Relaxed structures from a DFT study of C on P's site at the In core of the 30° Shockley partial in InP (F-43m)

They can include metastable forms and reference structures, such as a clean host or a free molecule. Learned potentials proposed many of the starting structures, and made any amorphous part.

The defect in the dipole's cell (CIn288P287, charge -1), relaxed in r2SCAN:
576
Lattice="22.3452 -20.4671 0.9988 21.172 20.4671 -0.9253 0 0 16.707" pbc="T T T"
P 13.006 9.794 -0.405
In 15.436 10.637 -0.274
In 29.935 10.592 -0.308
P 17.9 6.389 -0.227
P 25.178 6.376 -0.185
In 20.323 7.226 -0.191
In 27.605 7.207 -0.221
P 20.289 9.782 -0.206
P 27.523 9.765 -0.25
In 22.707 10.624 -0.2
P 15.466 13.198 -0.247
P 22.702 13.183 -0.161
In 17.892 14.046 -0.17
In 25.111 14.028 -0.196
In 25.23 3.821 -0.13
P 17.963 16.603 -0.075
P 25.132 16.586 -0.113
In 20.388 17.47 -0.054
In 15.858 0.44 0.034
In 22.944 0.416 0.025
P 13.521 -0.484 0.14
In 27.998 -2.973 0.234
In 13.547 -3.043 0.296
P 30.528 -7.224 0.392
P 32.972 -3.732 0.369
In 11.176 -6.583 0.49
In 32.948 -6.31 0.484
P 11.226 -4.062 0.497
P 8.745 -7.319 0.63
In 6.35 -3.013 0.74
In 35.409 -2.902 0.853
P 6.396 -0.447 0.875
In 4.062 0.466 0.996
P 42.96 -0.438 1.103
In 40.563 0.429 1.171
P 4.407 3.002 1.248
P 35.597 -0.369 1.283
In 6.859 3.833 1.307
P 6.921 6.391 1.422
In 35.904 3.914 1.519
P 9.977 -0.643 1.633
P 35.901 6.457 1.624
In 9.359 7.21 1.617
P 11.893 2.922 1.719
P 33.495 3.194 1.732
In 11.796 10.68 1.664
In 14.304 3.828 1.845
P 14.247 6.385 1.764
P 16.656 9.789 1.824
P 31.146 9.758 1.757
In 26.326 10.614 1.848
In 28.839 3.838 1.909
P 21.534 6.377 1.904
P 28.833 6.393 1.856
In 16.674 7.231 1.852
In 23.953 7.218 1.895
P 23.911 9.776 1.885
In 19.079 10.633 1.881
P 19.094 13.192 1.921
P 26.309 13.175 1.877
In 21.51 14.043 1.937
P 31.267 -0.433 1.98
P 19.185 2.976 1.954
P 26.436 2.972 1.96
In 21.602 3.822 1.969
In 31.304 7.179 1.974
P 21.567 16.602 2.031
In 23.979 17.465 2.002
P 24.18 -0.44 2.11
In 12.245 0.409 2.142
In 19.347 0.425 2.134
In 26.583 0.422 2.074
P 16.945 -0.429 2.185
P 19.524 -17.48 2.301
In 21.929 -16.619 2.253
P 21.997 -14.06 2.339
In 24.412 -13.211 2.343
In 21.989 -6.394 2.341
P 21.928 -3.838 2.263
In 17.099 -2.985 2.301
In 24.342 -2.99 2.27
In 33.492 0.726 2.34
In 17.135 -13.2 2.421
P 24.442 -10.651 2.373
P 17.188 -10.644 2.432
In 19.594 -9.8 2.38
In 26.862 -9.804 2.418
P 19.578 -7.242 2.36
P 26.857 -7.244 2.385
P 14.707 -3.854 2.411
P 29.235 -3.829 2.355
In 31.653 -2.927 2.393
In 14.748 -6.415 2.453
In 29.278 -6.385 2.46
In 9.963 -3.111 2.479
P 31.728 -10.681 2.561
In 12.362 -9.836 2.59
P 12.355 -7.279 2.614
P 34.163 -7.212 2.6
In 7.54 -6.451 2.717
In 36.596 -6.385 2.828
P 7.561 -3.894 2.777
In 7.828 0.426 2.805
P 36.653 -3.825 2.921
In 39.101 -3 3.019
P 2.976 -0.44 3.103
P 39.358 -0.452 3.238
In 0.586 0.436 3.163
In 36.966 0.396 3.35
P 8.136 2.928 3.378
P 37.083 2.974 3.573
In 10.593 3.727 3.746
P 10.585 6.312 3.728
In 34.449 7.166 3.691
In 32.382 4.284 3.805
C 32.347 6.488 3.784
In 13.003 7.217 3.834
P 13.007 9.791 3.772
In 29.953 10.641 3.831
In 27.582 7.213 3.923
P 27.54 9.78 3.919
In 15.433 10.643 3.902
P 15.455 13.207 3.928
P 15.527 2.971 3.97
P 30.097 3.023 3.965
In 17.956 3.818 4.027
In 25.225 3.822 4.039
P 17.893 6.376 3.952
P 25.162 6.378 3.981
In 20.317 7.222 3.987
P 20.29 9.781 3.971
In 22.709 10.629 3.976
P 22.718 13.191 4.014
In 17.882 14.046 4.011
In 25.131 14.045 3.979
In 30.142 0.446 4.105
P 22.818 2.969 4.064
P 17.943 16.603 4.113
P 25.193 16.61 4.062
In 20.364 17.466 4.127
P 20.581 -0.441 4.207
P 27.753 -0.429 4.198
In 15.66 0.424 4.236
In 22.977 0.418 4.188
P 23.129 -17.473 4.338
In 25.548 -16.612 4.343
In 20.714 -2.995 4.346
In 18.3 -16.626 4.397
P 25.625 -14.055 4.435
In 20.777 -13.21 4.431
P 23.208 -7.241 4.436
P 18.313 -3.852 4.381
P 25.571 -3.837 4.377
In 27.992 -2.973 4.417
P 13.22 -0.437 4.368
P 18.372 -14.064 4.476
In 28.049 -13.207 4.502
P 20.807 -10.649 4.464
P 28.09 -10.645 4.517
In 15.953 -9.844 4.529
In 23.22 -9.8 4.457
P 15.961 -7.278 4.521
In 18.36 -6.412 4.45
In 25.628 -6.394 4.462
P 32.988 -3.72 4.541
In 13.474 -2.991 4.477
P 13.567 -10.728 4.627
In 30.518 -9.79 4.629
P 30.533 -7.218 4.567
In 11.115 -6.368 4.673
In 32.952 -6.301 4.658
P 11.058 -3.771 4.69
P 8.735 -7.267 4.798
In 6.438 -3.008 4.908
In 35.45 -2.944 5.021
P 6.741 -0.444 4.999
In 4.296 0.425 5.138
In 33.579 0.718 5.126
P 42.879 -0.441 5.292
In 40.487 0.433 5.37
P 4.446 2.981 5.413
P 35.816 -0.445 5.482
In 6.883 3.817 5.463
P 6.932 6.38 5.585
In 31.315 7.183 5.612
In 35.931 3.915 5.685
P 35.913 6.46 5.699
P 33.53 3.171 5.816
In 9.363 7.209 5.786
In 11.795 10.681 5.839
P 11.841 2.887 5.926
P 14.232 6.362 5.945
P 31.147 9.757 5.881
In 14.274 3.797 6.033
In 28.826 3.851 6.009
P 28.847 6.404 5.972
In 16.662 7.219 6.027
P 16.651 9.781 5.997
In 26.325 10.609 6.008
P 19.192 2.976 6.127
P 26.428 2.976 6.13
In 21.608 3.821 6.144
P 21.535 6.376 6.08
In 23.953 7.217 6.068
P 23.91 9.774 6.059
In 19.075 10.627 6.056
P 19.096 13.187 6.092
P 26.302 13.168 6.059
In 21.512 14.043 6.107
P 31.475 -0.362 6.181
P 21.574 16.603 6.194
In 23.985 17.475 6.159
P 16.968 -0.438 6.281
P 24.153 -0.443 6.3
In 19.363 0.424 6.268
In 26.545 0.425 6.269
In 21.914 -16.615 6.43
P 21.925 -3.84 6.449
P 19.506 -17.477 6.475
P 21.991 -14.057 6.513
In 24.405 -13.2 6.52
P 24.443 -10.641 6.548
P 19.576 -7.24 6.543
In 21.987 -6.395 6.52
P 14.709 -3.863 6.535
P 29.263 -3.806 6.528
In 17.099 -2.993 6.455
In 24.339 -2.992 6.45
In 17.145 -13.194 6.557
P 17.19 -10.639 6.612
In 19.595 -9.798 6.556
In 26.865 -9.794 6.596
P 26.867 -7.233 6.561
In 14.754 -6.422 6.604
In 29.291 -6.368 6.635
In 31.684 -2.884 6.566
In 12.102 0.4 6.564
P 31.729 -10.683 6.735
In 12.362 -9.837 6.687
P 12.358 -7.283 6.7
P 34.161 -7.212 6.775
In 7.534 -6.465 6.907
In 9.927 -3.108 6.918
In 36.594 -6.391 7.016
P 7.529 -3.913 7
P 36.644 -3.834 7.124
In 39.084 -2.988 7.208
P 3.006 -0.428 7.191
In 7.682 0.444 7.233
In 0.608 0.436 7.279
P 39.306 -0.437 7.461
In 36.911 0.46 7.6
P 8.091 2.965 7.581
P 9.932 -0.633 7.745
P 37.09 3.012 7.76
In 34.747 7.26 7.833
In 10.561 3.746 7.943
In 32.375 3.927 7.94
P 10.575 6.325 7.908
P 32.332 6.473 7.884
P 13.006 9.793 7.948
In 12.998 7.221 8.011
In 29.938 10.588 7.973
P 15.556 2.976 8.143
P 30.003 3.012 8.119
P 17.899 6.39 8.127
P 25.178 6.377 8.149
In 27.606 7.206 8.058
P 20.289 9.783 8.148
P 27.526 9.765 8.089
In 15.436 10.636 8.079
P 15.466 13.198 8.104
In 30.18 0.471 8.207
P 22.818 2.97 8.244
In 17.971 3.837 8.198
In 25.229 3.822 8.214
In 20.322 7.227 8.163
In 22.707 10.625 8.15
P 22.702 13.183 8.192
In 17.892 14.045 8.183
In 25.111 14.028 8.155
P 25.132 16.587 8.241
P 27.787 -0.43 8.343
P 17.964 16.603 8.277
In 20.388 17.471 8.3
P 20.537 -0.431 8.393
In 15.858 0.44 8.387
In 22.944 0.417 8.375
P 23.136 -17.474 8.502
In 25.557 -16.615 8.5
In 20.701 -2.985 8.523
P 13.521 -0.484 8.493
In 18.316 -16.614 8.581
P 18.363 -14.053 8.637
P 25.627 -14.057 8.6
In 20.773 -13.208 8.605
P 20.81 -10.648 8.639
In 23.223 -9.8 8.635
P 23.213 -7.241 8.612
In 18.358 -6.394 8.629
In 25.631 -6.392 8.637
P 18.294 -3.834 8.559
P 25.578 -3.836 8.551
In 13.547 -3.042 8.647
In 27.998 -2.972 8.586
In 28.056 -13.221 8.668
P 28.09 -10.655 8.691
In 15.97 -9.803 8.704
P 15.952 -7.241 8.701
P 30.529 -7.224 8.744
P 32.975 -3.734 8.719
P 13.566 -10.638 8.793
In 30.516 -9.797 8.804
In 11.176 -6.581 8.837
In 32.948 -6.312 8.836
P 11.226 -4.06 8.849
P 8.745 -7.322 8.964
In 6.349 -3.013 9.094
In 35.416 -2.919 9.204
P 6.395 -0.447 9.23
In 4.061 0.466 9.35
P 42.961 -0.438 9.456
In 40.564 0.429 9.52
P 35.618 -0.39 9.635
P 4.406 3.003 9.601
In 6.858 3.833 9.66
P 6.919 6.39 9.776
In 35.919 3.889 9.874
P 35.959 6.439 9.915
P 9.977 -0.643 9.988
P 33.514 3.132 10.037
In 9.358 7.209 9.971
In 31.162 7.275 10.013
In 11.795 10.678 10.018
P 11.893 2.921 10.073
P 14.247 6.385 10.118
P 31.135 9.824 10.077
In 14.304 3.827 10.198
In 28.837 3.826 10.234
P 28.773 6.385 10.174
In 16.675 7.231 10.207
In 23.962 7.219 10.238
P 16.656 9.79 10.178
P 23.914 9.776 10.235
In 19.08 10.633 10.235
In 26.328 10.614 10.185
P 26.311 13.173 10.227
P 31.26 -0.45 10.33
P 19.187 2.978 10.307
P 26.432 2.971 10.31
In 21.604 3.823 10.321
P 21.541 6.379 10.255
P 19.093 13.192 10.275
In 21.511 14.043 10.291
In 26.578 0.419 10.423
P 21.567 16.602 10.385
In 23.979 17.465 10.356
P 16.947 -0.427 10.538
P 24.176 -0.44 10.462
In 12.245 0.408 10.496
In 19.348 0.427 10.486
In 21.929 -16.618 10.604
P 21.928 -3.837 10.616
In 24.342 -2.991 10.622
P 19.524 -17.478 10.65
P 21.992 -14.059 10.685
In 24.409 -13.212 10.694
P 24.44 -10.652 10.725
In 19.601 -9.797 10.73
P 19.581 -7.239 10.712
P 26.854 -7.247 10.738
In 21.992 -6.393 10.693
P 29.232 -3.836 10.708
In 17.101 -2.982 10.652
In 31.652 -2.943 10.745
In 33.505 0.668 10.686
In 17.187 -13.196 10.75
P 17.196 -10.64 10.78
In 26.861 -9.806 10.77
In 14.75 -6.41 10.802
In 29.277 -6.391 10.812
P 14.708 -3.85 10.763
In 9.964 -3.111 10.832
P 31.726 -10.683 10.915
In 12.378 -9.831 10.914
P 12.357 -7.275 10.963
P 34.162 -7.214 10.953
In 7.545 -6.46 11.06
P 7.563 -3.902 11.128
In 36.598 -6.393 11.182
In 7.827 0.425 11.16
P 36.658 -3.835 11.275
In 39.105 -3.004 11.373
P 2.975 -0.441 11.457
In 0.585 0.436 11.517
P 39.369 -0.456 11.592
In 36.977 0.38 11.705
P 8.135 2.928 11.732
P 37.094 2.962 11.927
In 34.764 7.262 12.024
In 10.592 3.726 12.1
P 10.585 6.311 12.082
P 32.332 6.521 12.146
P 13.006 9.79 12.126
In 32.382 3.993 12.159
In 13.002 7.217 12.188
In 29.936 10.641 12.183
P 15.528 2.972 12.324
P 30.036 2.97 12.317
P 17.898 6.377 12.306
P 25.164 6.379 12.333
In 20.325 7.222 12.341
In 27.576 7.229 12.269
P 20.294 9.781 12.324
P 27.531 9.787 12.272
In 15.433 10.642 12.257
In 22.713 10.627 12.329
P 15.454 13.205 12.285
In 25.134 14.042 12.332
P 22.82 2.972 12.417
In 17.958 3.819 12.381
In 25.227 3.822 12.391
P 22.721 13.189 12.367
In 17.882 14.045 12.365
P 25.194 16.607 12.415
In 22.978 0.42 12.542
In 30.124 0.394 12.459
P 17.943 16.602 12.469
In 20.364 17.465 12.482
P 20.582 -0.437 12.56
P 27.732 -0.449 12.55
In 15.661 0.425 12.59
P 23.127 -17.472 12.691
In 25.547 -16.613 12.696
P 18.317 -3.841 12.734
P 25.563 -3.846 12.731
In 20.719 -2.989 12.7
P 13.221 -0.437 12.722
In 18.311 -16.626 12.751
P 18.38 -14.063 12.829
P 25.62 -14.055 12.789
In 20.786 -13.211 12.785
P 20.808 -10.649 12.818
In 23.221 -9.802 12.811
P 23.206 -7.243 12.789
In 18.374 -6.398 12.804
In 25.625 -6.401 12.815
In 13.475 -2.991 12.83
In 27.983 -2.99 12.771
In 28.046 -13.208 12.855
P 28.088 -10.646 12.871
In 15.996 -9.806 12.882
P 15.973 -7.25 12.874
P 30.532 -7.22 12.921
P 32.989 -3.725 12.895
P 13.598 -10.658 12.978
In 30.516 -9.793 12.983
In 11.117 -6.37 13.026
In 32.952 -6.306 13.012
P 11.058 -3.774 13.043
P 8.736 -7.268 13.15
In 6.441 -3.015 13.261
In 35.456 -2.962 13.376
P 6.742 -0.449 13.353
In 4.297 0.423 13.492
In 33.593 0.662 13.485
P 42.88 -0.441 13.647
In 40.489 0.433 13.728
P 35.84 -0.466 13.84
P 4.446 2.98 13.767
In 6.882 3.817 13.817
P 6.931 6.38 13.938
In 35.947 3.898 14.035
P 35.967 6.446 14.104
In 9.363 7.209 14.139
P 33.56 3.109 14.221
In 11.795 10.68 14.193
P 11.841 2.886 14.28
P 14.233 6.362 14.299
In 31.156 7.286 14.293
P 31.131 9.832 14.27
In 14.274 3.796 14.387
In 28.825 3.83 14.391
P 21.544 6.377 14.436
P 28.767 6.389 14.358
In 16.663 7.219 14.38
In 23.964 7.216 14.43
P 16.652 9.78 14.351
P 23.912 9.773 14.415
In 19.077 10.627 14.409
In 26.326 10.608 14.375
P 19.096 13.186 14.446
P 26.304 13.166 14.414
P 31.469 -0.377 14.535
P 19.194 2.977 14.481
P 26.423 2.971 14.486
In 21.61 3.822 14.499
In 21.513 14.042 14.46
P 21.575 16.602 14.548
In 23.986 17.473 14.512
P 16.969 -0.437 14.635
In 19.365 0.426 14.623
In 26.541 0.419 14.626
P 24.149 -0.445 14.655
P 19.507 -17.476 14.833
In 21.915 -16.614 14.786
P 21.924 -3.839 14.803
In 17.101 -2.991 14.81
In 24.337 -2.994 14.805
P 21.987 -14.056 14.874
In 17.194 -13.193 14.935
In 24.402 -13.201 14.876
P 24.441 -10.642 14.903
In 19.603 -9.796 14.913
P 19.579 -7.238 14.898
P 26.864 -7.236 14.915
In 21.99 -6.395 14.875
P 14.709 -3.86 14.89
P 29.258 -3.813 14.882
In 31.68 -2.898 14.922
In 12.102 0.399 14.918
P 17.197 -10.636 14.97
In 26.864 -9.796 14.951
In 14.755 -6.418 14.962
In 29.289 -6.374 14.989
P 31.728 -10.683 15.089
In 12.378 -9.837 15.067
P 12.36 -7.283 15.055
P 34.16 -7.213 15.131
In 7.539 -6.475 15.269
In 9.927 -3.112 15.273
In 36.594 -6.392 15.374
P 7.531 -3.921 15.356
P 36.642 -3.836 15.487
P 3.006 -0.43 15.544
In 39.082 -2.988 15.563
In 0.609 0.436 15.634
In 7.683 0.444 15.586
P 39.306 -0.437 15.818
P 8.091 2.965 15.934
In 36.912 0.464 15.966
P 9.932 -0.635 16.097
P 37.091 3.016 16.123
In 34.747 7.259 16.219
In 10.561 3.746 16.296
In 32.376 3.927 16.32
P 10.576 6.325 16.26
P 32.335 6.474 16.386
In 12.998 7.221 16.364
P 15.556 2.975 16.497
P 30.005 3.01 16.491
In 30.181 0.468 16.566
P 22.819 2.969 16.599
In 17.971 3.837 16.552
P 20.537 -0.432 16.747
P 27.787 -0.431 16.697
P 23.136 -17.474 16.857
In 18.318 -16.613 16.94
In 25.558 -16.616 16.854
P 18.294 -3.834 16.914
P 25.577 -3.837 16.906
In 20.701 -2.985 16.878
P 18.364 -14.053 17.028
P 25.628 -14.058 16.954
In 20.774 -13.208 16.973
In 28.056 -13.22 17.022
P 28.09 -10.655 17.045
P 20.811 -10.648 16.998
In 23.223 -9.8 16.991
P 23.213 -7.241 16.967
In 18.358 -6.394 16.984
In 25.631 -6.393 16.991
In 15.969 -9.804 17.064
P 15.952 -7.242 17.056
P 13.566 -10.639 17.166
In 30.516 -9.797 17.158
